B2GP-PLYP-D3(BJ)//ωB97X-D3(BJ) run on the gas-phase ion-pair formation e⁻ + GaF3(PMe3) → GaF3⁻ + PMe3⁺ + e⁻ (remark: not checked against measurements) finished: Eth (thermochemical, 0 K) = 7.63 eV
DFT-r2SCAN run on the coincidence interface of Si-terminated CoSi2(111) with Ta-terminated WC-type TaN(0001), matched at 7:12 surface cells, rotated by 10.9°, TaN strained by -2.2% and -2.2% (remark: not checked against measurements; an idealized interface) finished: work of cleaving inside the CoSi2, leaving its interfacial layer attached = 2.96 J m⁻²
ωB97M-V without VV10//ωB97X-D3(BJ) run on gaseous BCl3(PMe3), name: trichloro(trimethylphosphine)boron finished: total dipole moment = 7.25 D
DFT-HSE06 run on diamond cubic silicon, Se_Si, charge +1, spin 1/2, about Td symmetry, nucleus: Si with 4 Si at 2.35 to 2.36 Å, 3.86 Å from the atom with the most spin, mean of 12 alike finished: net unpaired spin inside the atomic Voronoi polyhedron = 0.006 electrons, PAW-sphere p spin population of the atom = 0.001 electrons
ωB97M-V//ωB97X-D3(BJ) run on the gas-phase dissociative ionization e⁻ + CoCl2(AsH3) → CoCl2⁺ + AsH3 + 2 e⁻ (remark: not checked against measurements) finished: Eth (thermochemical, 0 K) = 11.32 eV
transition-state theory on ωB97M-V//r2SCAN+rVV10 run on OH-terminated amorphous TiO2 (4.1 OH nm⁻²), reaction O-H* + Hf(NO3)4 → O-Hf(NO3)3* + HNO3, A = 1.46 nm², P = 10 Pa (remark: r2SCAN+rVV10 missed its lab check on sticking probabilities; one patch of a glass that a learned potential made) finished: base-10 logarithm of the per-site net rate in s⁻¹ at 150 °C, assuming no competing reactions = -0.4, base-10 logarithm of the per-site net rate in s⁻¹ at 250 °C, assuming no competing reactions = 3.2, base-10 logarithm of the per-site net rate in s⁻¹ at 350 °C, assuming no competing reactions = 3.5, base-10 logarithm of the per-site net rate in s⁻¹ at 450 °C, assuming no competing reactions = 3.3
a collision-limit estimate on PBE0-D3(BJ) run on the gas-phase reaction AlEt3(thf) → AlEt3 + THF, thf: tetrahydrofuran (remark: not checked against measurements) finished: maximum possible log10 k∞ at 200 °C, k∞ in s⁻¹ = 8.7, maximum possible log10 k∞ at 300 °C, k∞ in s⁻¹ = 10.5, maximum possible log10 k∞ at 400 °C, k∞ in s⁻¹ = 11.7
ωB97M-V//PBE0-D3(BJ) run on gas-phase reaction InCl2(Me-amd) → InCl(Me-amd) + Cl, Me-amd: N,N'-dimethylacetamidinato (remark: not checked against measurements) finished: bond dissociation energy at 298 K (as an enthalpy) = 397.9 kJ mol⁻¹, ΔGr at 298 K and 1 bar = 358 kJ mol⁻¹, ΔGr at 500 K and 1 bar = 329 kJ mol⁻¹, ΔGr at 700 K and 1 bar = 300 kJ mol⁻¹
DFT-r2SCAN run on polar orthorhombic (Pca21) HfO2 with Ce on 12.5% of the cation sites, (111) film at 0% biaxial strain, one quasi-random Hf28Ce4O64 cell (remark: not checked against measurements) finished: a = 5.285 Å, b-axis lattice constant = 5.089 Å, c lattice parameter = 5.126 Å
RPBE + transition-state theory with a kT/h prefactor run on oxygen vacancy (V_O) close to the interface between amorphous Al2O3 and amorphous In3GaZn2O8, 1.3 Å into the amorphous In3GaZn2O8 from interface 1, total charge 0, reaction: the O vacancy + H2 → 2 H on its cations (remark: one path at one site in one model; not checked against measurements) finished: log10(kf/s⁻¹) with zero-point energy correction at 125 °C = 5.1, log10(kf/s⁻¹) with zero-point energy correction at 400 °C = 8.5, log10(k_rev/s⁻¹) with zero-point energy correction at 125 °C = 0.5, log10(k_rev/s⁻¹) with zero-point energy correction at 400 °C = 5.8
DFT-PBEsol run on t-phase ZrO2 (space group P42/nmc), variable-cell relaxation to zero stress (remark: the same calculation in r2SCAN+rVV10 missed its lab check) finished: mean static dielectric constant at fixed strain = 51.5, smallest eigenvalue of the static εr tensor at zero strain change = 19.5, intermediate principal static dielectric constant at constant strain = 66.8, largest eigenvalue of the static dielectric tensor at fixed strain = 68.3
DFT-r2SCAN run on molybdenum (Im-3m), free-standing (110) slab, 1.12 nm thick,, 5 atomic planes, ordered array of 7.1 F adatoms per nm² on the upper surface, at 300 K, current flow in the [001] direction (remark: not checked against measurements) finished: ballistic conductance per unit width for a Fermi level shift of -0.2 eV = 15.1 G₀/nm, ballistic conductance per unit width for a Fermi level shift of -0.1 eV = 14.8 G₀/nm, ballistic conductance per unit width for a Fermi level shift of +0.1 eV = 14.7 G₀/nm, ballistic conductance per unit width for a Fermi level shift of +0.2 eV = 15.3 G₀/nm
CCSD(T)//PBE0-D3(BJ) run on gas-phase reaction InH2(NEtMe) → InH + HNEtMe (remark: not checked against measurements) finished: Δ‡H at 298 K (one step) = 185.5 kJ mol⁻¹
r2SCAN ΔSCF on r2SCAN+rVV10 geometries run on amorphous SiO2 with 4.1 OH per nm², surface O atom (bonded to H and Si, and to In of the adsorbate; donating an H bond to O; 1.3 Å below the adsorbate-free surface's top heavy atom) beside intact adsorbed InMe3, coverage 0.69 per nm² (remark: its lab check passed, but had no case like this; one small patch, and a learned potential made the glass; the surface is metastable, as it has a lower form) finished: binding energy Eb of the oxygen 1s level with respect to the vacuum level of the surface without adsorbates (calibrated to one measured line) = 538.80 eV, ΔBE(O 1s) vs. the substrate peak = 0.60 eV, initial-state component of the O 1s binding energy shift with respect to the substrate line = 0.48 eV, final-state (screening) contribution to the O 1s binding energy shift from the substrate line = 0.12 eV
DFT-PBEsol run on interstitial H in a stack of orthorhombic Hf0.5Zr0.5O2 between TiN(111) electrodes with 5.6 more O per nm², 2.5 Å from the electrode's outer plane at interface 1, 6.3×10¹³ per cm² (remark: one site in one model; not checked against measurements) finished: defect formation energy at the electrode Fermi level, referenced to H2 molecules = 0.17 eV
RPBE run on Si2H6 on the bare cobalt (0001) surface, molecularly adsorbed at 1.19 per nm² (remark: the same calculation in r2SCAN+rVV10 missed its lab check; partly dissociated, with a bond stretched by over 18%; at best metastable, as a reacted form is lower in r2SCAN+rVV10) finished: ΔE_ads (negative means binding) = -2.23 eV
PBE0-D3(BJ)/SMD//B3LYP-D4 run on the aqueous cleavage of the Si-O bond of Si(OH)3-OSi(OH)3 (a cluster model of SiO2) by OH⁻, 3 further explicit waters, etchant at 1 mol/L, associative path (remark: this method missed its lab check) finished: activation free energy at 25 °C (largest rise from the reactants or any earlier minimum) = 52.7 kJ mol⁻¹, log10(k_Eyring/s⁻¹) per bond at 25 °C with 1 mol/L etchant = 3.6
optB88-vdW//rev-vdW-DF2 run on reaction Al(CH3)2Cl* → Al(CH3)2* + Cl* on Al-terminated θ-CuAl2(001) precovered with 6.8 CH3 per nm², simulation cell of 1.46 nm² in the surface plane (remark: the same calculation in rev-vdW-DF2 missed its lab check on clean surfaces' barriers; the surface itself rearranges; the layer rearranges into a higher form than its reference, and a lower one may exist; the saddle is mainly another motion than the bond's breaking) finished: transition-state energy relative to the adsorbed reactant = 1.08 eV, reverse activation barrier from the separately adsorbed products = 0.38 eV, transition-state level on the energy profile, with the gas-phase reactant as zero = 0.39 eV
PBE0-D3(BJ)//ωB97X-D3(BJ) run on splitting of a free IrBr4 molecule into neutral IrBr3 and Br fragments (remark: not checked against measurements; a ground state's spin is unsure) finished: D_0 = 1.93 eV
DFT-r2SCAN run on amorphous InGaZnO4 with a low mass density of 5.24 g cm⁻³, O atom (bonded to 3 In and 1 Zn; 3.10 Å from the defect) at an O vacancy holding one H (charge +1; as H on metal; the missing O was bonded to 1 In, 1 Ga and 1 Zn; nearest metals Ga at 1.5 Å, Zn at 2.4 Å, In at 3.3 Å, Zn at 3.4 Å and Zn at 3.4 Å) (remark: not checked against measurements; a learned potential made the glass; without the cell's charged background, about 0.2 eV higher per unit of positive charge; with the core hole its sign may differ) finished: initial-state O 1s core-level shift (CLS) from the mean O binding energy in the defect-free film = 0.09 eV, initial-state contribution to the O 1s binding energy shift, referenced to the same atom with no defect present = -0.14 eV
r2SCAN on HSE06 geometries run on bixbyite indium(III) oxide (Ia-3), Ni_In, charge 0, spin 1/2, on the In site with 6 O at a mean 2.18 Å, about Ci symmetry, nucleus: Ni with 6 O at 1.96 to 2.18 Å, part of the defect and with the most spin finished: net unpaired spin inside the atomic Voronoi polyhedron = 0.947 electrons
DFT-PBEsol run on uncovered (0001) face of ruthenium, band of the Si-C stretch of CH3 bonded to Si (mixed with the rock of CH3 bonded to Ru and Si; one mode per cell) at the reacting site before the step Cl* + SiMe3* → SiMe3Cl (earlier: SiMe3Cl dissociates at its bond to Cl), lateral cell size 1.0 nm² finished: average length of the stretching bonds = 1.892 Å
DFT-HSE06 run on α-molybdenum ditelluride, W_Mo, Δμi = 0 for all elements, relative to the elemental phases (remark: a hybrid suits this metal reservoir poorly; not checked against measurements) finished: defect formation energy with EF halfway between the VBM and CBM = 0.60 eV, stable charge state q at midgap EF = 0.00 e, ΔEf(q = 0) with the Fermi energy at the VBM = 0.60 eV
DFT-r2SCAN run on Σ99(771)[1-10] symmetric tilt CSL boundary in face-centred cubic Au (remark: a lower structure may exist; may depend on the cell's size) finished: r_void,max (void center to nearest nucleus) = 2.26 Å
HSE06 on r2SCAN+rVV10 geometries run on a free-standing (010) film of 4 cation layers cut from polar orthorhombic (Pca21) Hf0.5Zr0.5O2, polar axis c, Hf and Zr in alternate planes, in-plane lattice relaxed, with areas as cut, bare (remark: not checked against measurements) finished: specific surface energy (mean of both faces) = 1.8 J m⁻², energy above the bulk monoclinic (P21/c) polymorph = 802.6 meV per cation, E_rel of the parent crystal (reference: bulk monoclinic P21/c) = 66.5 meV per cation, vacuum-level difference ΔE_vac between the two sides (absolute value) = 0.00 eV
DFT (LDA) run on Sr3Ti2O7 in the Ruddlesden-Popper structure with lanthanum on strontium sites and scandium on titanium sites (2 La and 2 Sc in 2 formula units), lowest arrangement found, stress-free, space group P-1, the ideal Ruddlesden-Popper cell's axes a ≤ b (remark: the same calculation in r2SCAN+rVV10 missed its lab check) finished: soft-mode wavenumber along a = 127 cm⁻¹, soft-mode frequency along the b axis = 127 cm⁻¹, c-axis soft-mode frequency = 147 cm⁻¹, soft-mode fraction of the ionic dielectric constant along a = 0.34, Δε_soft/ε_ion along b = 0.25, soft-mode fraction of the ionic dielectric constant along c = 0.11
DFT-HSE06 run on beta-Si3N4 (P63/m), P on N's site, on the 6h site with 3 Si neighbours at a mean 1.74 Å (remark: the host's gap may be too narrow) finished: (1+/0) level relative to the valence band maximum = 0.84 eV, (1+/0) level's depth below the conduction band minimum = 4.93 eV, (0/2-) level relative to the valence band maximum = 5.00 eV, (0/2-) level's depth below the conduction band minimum = 0.77 eV
r2SCAN+rVV10//rev-vdW-DF2 run on the reaction TiF4* + H* → TiF3* + HF* on Si-terminated C49-TiSi2(021) (axes a < c < b) (remark: this method puts whole depositions too far uphill; the surface itself rearranges) finished: reaction energy for separately adsorbed reactants and products = 0.51 eV
transition-state theory on optB88-vdW//r2SCAN+rVV10 run on TiN(100) (clean surface), reaction MoOCl4 → MoOCl3* + Cl* at a full inhibitor layer of ethanol (bound by EtOH → C2H5O* + ½ H2; 6.7 per nm²), A = 1.78 nm², P = 10 Pa (remark: not checked against measurements; a product has no bond to the surface, and might desorb; each molecule is taken to wait as the bound ion; the adsorbed precursor is ionized, so this holds only at about one per cell; the product can fall back, so it assumes a further step that takes 1 s; with estimated vibrations) finished: base-10 logarithm of the per-site net rate in s⁻¹ at 250 °C, assuming no competing reactions = -3.8, base-10 logarithm of the per-site net rate in s⁻¹ at 400 °C, assuming no competing reactions = -4.3, base-10 logarithm of the per-site net rate in s⁻¹ at 550 °C, assuming no competing reactions = -6.1
PBEsol ΔSCF on r2SCAN+rVV10 geometries run on pristine NiSi(010) in the Pnma setting with b as the smallest lattice parameter, O atom (in C5CrO5; bonded to C, and to Si of the surface) of reacted Cr(CO)6 (split into C5CrO5 (on Ni and Si) and CO (on Ni)), adsorbed at an areal density of 0.89/nm² (remark: not checked against measurements; the thin slab distorts; the surface is metastable, as it has a lower form; other products may be lower) finished: O 1s binding energy plus the adsorbate-free surface's work function minus the 1s binding energy of O bonded to C in gaseous Cr(CO)6 = -1.89 eV
ωB97M-V//r2SCAN+rVV10 run on amorphous Si2N2O surface terminated with 1.7 NH2, 3.4 OH and 3.4 NH groups per nm², reaction O-H* + SiH3Me → O-SiH2Me* + H2 (SiH3Me = methylsilane), lateral cell area: 1.18 nm² (remark: not checked against measurements; its edge-sharing tetrahedra may be unusually reactive; one patch of a glass that a learned potential made; the slab has a lower form) finished: reaction energy between isolated reactants and isolated products = -1.13 eV
DFT-r2SCAN run on alpha-Al2O3 (R-3c), vacancy of Al, net spin 2 μB at charge +1 and 3 μB at charge 0, in a metastable form at charge +1 (remark: may be a broken-symmetry spin state; the spin is unsure) finished: mass-weighted structural difference ΔQ = (Σ mi ΔR_i²)^½ between charge states +1 and 0 = 1.15 amu^½ Å, maximum displacement of any atom between the q = +1 and q = 0 geometries = 0.11 Å